Computed values

When a neutral Ag vacancy in AgAl (space group Pmmn) (32-atom cell) is calculated with TPSS, the density of states within about 0.4 eV of the Fermi energy is 0.270 states/eV per atom.
We ran HSE on monoclinic LuAg5 (space group C2/m, No. 12) and found that its density of states within about 0.4 eV of the Fermi energy is 0.333 states/eV per atom.
We ran WC on ScGe3 (space group P63/mmc) and found that its density of states within about 0.4 eV of the Fermi energy is 0.476 states/eV per atom.
When a neutral Hf vacancy (site 2 of 2) in Hf4VC5 (space group I4/mmm) (50-atom cell) is calculated with r²SCAN, the density of states within about 0.4 eV of the Fermi energy is 0.292 states/eV per atom.
We ran r²SCAN on a Mo-on-Ti substitution in orthorhombic Ti2Co3Al (space group Cmmm, No. 65) (1-in-8 replacement) and found that its density of states within about 0.4 eV of the Fermi energy is 0.380 states/eV per atom, its spin polarisation in the vicinity of the Fermi level is 80.01 %, its net spin magnetic moment per cell is 10.03 Bohr magnetons and its largest local magnetic moment (spin contribution) is 1.300 Bohr magnetons.
We ran HSE on tetragonal Ti2In5 (space group P4/mbm, No. 127) and found that its density of states within about 0.4 eV of the Fermi energy is 0.492 states/eV per atom.
When a Pt-on-Pd substitution (site 4 of 4) in tetragonal YTi2Pd9 (space group P4/mmm, No. 123) (1-in-18 replacement) is calculated with r²SCAN+rVV10, the density of states within about 0.4 eV of the Fermi energy is 0.297 states/eV per atom.
We ran WC on a neutral Ag-on-Ga antisite in BaMg2AgGa (space group I4mm) (25-atom cell) and found that its density of states within about 0.4 eV of the Fermi energy is 0.647 states/eV per atom.
When orthorhombic Zr3Rh2PdAlIn2 (space group Amm2, No. 38) is calculated with MS-B86bl, the density of states within about 0.4 eV of the Fermi energy is 0.490 states/eV per atom.
We ran LDA on a neutral Sc vacancy in cubic ScPdNi4 (space group F-43m, No. 216) (24-atom host supercell) and found that its density of states within about 0.4 eV of the Fermi energy is 1.528 states/eV per atom.
We ran GGA-PBEsol on a Ga-on-Ge substitution in trigonal Ba2Mg6Ge3 (space group P31m, No. 157) (1-in-9 replacement) and found that its density of states within about 0.4 eV of the Fermi energy is 0.406 states/eV per atom.
When cubic CuInGa4O8 (space group F-43m, No. 216) is calculated with r²SCAN, the density of states within about 0.4 eV of the Fermi energy is 0.474 states/eV per atom, the spin polarisation in the vicinity of the Fermi level is -13.72 % and the largest local magnetic moment (spin contribution) is 0.074 Bohr magnetons.
We ran r²SCAN on tetragonal HfTi5Si4 (space group P4/m, No. 83) and found that its density of states within about 0.4 eV of the Fermi energy is 0.701 states/eV per atom and its formation energy referenced to the P4/mbm phases of Hf3Si2 and Ti3Si2 is 19.78 meV per atom.
We ran r²SCAN+SOC on a neutral La vacancy in tetragonal LaPtInGa2 (space group P4/nmm, No. 129) (30-atom host supercell) and found that its density of states within about 0.4 eV of the Fermi energy is 0.458 states/eV per atom.
We ran r²SCAN+SOC on a neutral Ir vacancy (site 1 of 3) in orthorhombic Hf4Ir3Cu (space group Pmm2, No. 25) (32-atom host supercell) and found that its density of states within about 0.4 eV of the Fermi energy is 0.600 states/eV per atom.
When a neutral Se self-interstitial in triclinic Ag2SnAsSe4 (space group P1, No. 1) (32-atom host supercell) is calculated with OFR2 (remark: doubtful: the cells may differ in a second way, such as a distortion that only some of them made, so their differences needn't come from the stated change), the density of states within about 0.4 eV of the Fermi energy is 0.293 states/eV per atom.
We ran BEEF-vdW on a Pd-on-Pt substitution in orthorhombic ScPtGe (space group Pnma, No. 62) (1-in-8 replacement) and found that its density of states within about 0.4 eV of the Fermi energy is 0.447 states/eV per atom.
We ran rev-vdW-DF2 on Ta2N (space group P-31m) and found that its density of states within about 0.4 eV of the Fermi energy is 0.381 states/eV per atom.
We ran BLYP on a neutral Cu vacancy (14-fold site) in orthorhombic CoNi3Cu2Al6 (space group Amm2, No. 38) (24-atom host supercell) and found that its density of states within about 0.4 eV of the Fermi energy is 0.414 states/eV per atom.
When neutral antisite In on the Yb sublattice in tetragonal YbCoIn5 (space group P4/mmm, No. 123) (28-atom host supercell) is calculated with HSE (remark: doubtful), the density of states within about 0.4 eV of the Fermi energy is 0.387 states/eV per atom.
We ran GGA-PBEsol on trigonal Ta2NbC3 (space group P-3m1, No. 164) and found that its density of states within about 0.4 eV of the Fermi energy is 0.310 states/eV per atom.
When a Ga-on-Sn substitution (site 2 of 2) in tetragonal TaPd12Sn3 (space group P4/mmm, No. 123) (1-in-6 replacement) is calculated with r²SCAN+SOC, the density of states within about 0.4 eV of the Fermi energy is 0.227 states/eV per atom.
When a Ca-on-Sr substitution (3-fold site) in hexagonal Sr5As3 (space group P63/mcm, No. 193) (1-in-20 replacement) is calculated with GGA-PBEsol, the density of states within about 0.4 eV of the Fermi energy is 0.269 states/eV per atom.
When hexagonal Ti4BiN2S (space group P-6m2, No. 187) is calculated with AM05, the density of states within about 0.4 eV of the Fermi energy is 0.536 states/eV per atom.